Simulation summary

Crystal; Space group; Theory; Remark; Result
orthorhombic TmCoC2; Amm2, No. 38; r²SCAN; -; "real relative permittivity (n² − k²) at 633 nm 6.3; imaginary dielectric function ε2(633 nm) 14"
CsAgHfBr6; P-31c; r²SCAN+rVV10; -; "average Bader volume of Cs 39.6 Å3; average Bader volume of Ag 20.1 Å3; average Bader volume of Hf 12.5 Å3; average Bader volume of Br 38.9 Å3"
rhombohedral CaNi12B6; R-3m, No. 166; r²SCAN; -; "3d orbital population per Ni atom (occupied states) 8.8; centroid of the occupied Ni 3d PDOS (EF = 0) -2.44 eV; 2p orbital population per B atom (occupied states) 2.8; centroid of the occupied B 2p PDOS (EF = 0) -4.61 eV"
tetragonal MgInGa2; P4/mmm, No. 123; r²SCAN; -; "reflectance at 450 nm 87 %; reflectance at 550 nm 85 %; reflectance at 633 nm 88 %; reflectance at 650 nm 88 %"
orthorhombic Rb2CdGaSb2; Ibam, No. 72; r²SCAN+rVV10; -; V/N 33.5 Å³ per atom
hexagonal Y3Mg3RhCu2; P-62m, No. 189; r²SCAN; -; ΔEf -0.33 eV per atom
Ba5Rh2; C2/c; r²SCAN; metallic, and in good metals electrons carry most of the heat; "ratio of bulk to shear moduli (K/G) 2.58; compressional wave velocity 2.25 km s⁻¹; shear sound velocity 1.14 km s⁻¹; mean sound speed 1.27 km s⁻¹; θ_Debye 112 K; lower limit of lattice thermal conductivity 0.22 W/(m·K)"
triclinic C24H34N2O2Si2; P-1, No. 2; r²SCAN+rVV10; -; "shear modulus 4.7 GPa; Young's modulus 12.5 GPa; Poisson's coefficient ν 0.32; crystal density 1.28 g/cm³; bulk modulus 11.0 GPa; universal anisotropy index (5G_V/GR + KV/KR − 6) 2.1"